Simulation summary

rSCAN predicts that a neutral Se vacancy in a sheet of Sn3S4Se2 (27-atom cell) has an E_vac − E_CBM of 5.11 eV.
SCAN+rVV10 predicts that a (010) slab of In₂GaP₂As (Cm, no. 8) (4.1 Å film) has an E_vac − E_CBM of 3.57 eV.
r²SCAN predicts that the (010) surface of K2HOBr (P21/m) (6.3 Å film) has an E_vac − E_CBM of 1.06 eV.
vdW-DF predicts that a sheet of CrSCl (Pmmn) (2 layers) has an E_vac − E_CBM of 6.06 eV.